Calculated properties

Formula, Space group, Theory, Remark, Energy relative to the C222 ordering [meV per atom]
intermetallic Ca2Al3Ga5, "Pm, No. 6", HSE, doubtful: it includes the strain energy of another functional's geometry, 22.95
intermetallic Ta2Ni3PdAu2, "I2_12_12_1, No. 24", HSE, doubtful: it includes the strain energy of another functional's geometry, -24.09